We ran r2SCAN on calcium diffusion along the CSL heterointerface of Rh(111) and Al-terminated α-phase Al$_{2}$O$_{3}$(0001) (3:1 supercell match, relative rotation 30°, with the strain (-2.2% and -2.2%) applied to Al$_{2}$O$_{3}$) (remark: this method missed its lab check; an idealized interface; the cell's two interfaces act on each other across the thin layer) and found that its energy of Ca in the substitutional position above its ground-state configuration there is 0.12 eV and its energy of the Ca_Rh–v_Rh pair above the most favourable Ca configuration there is 0.00 eV.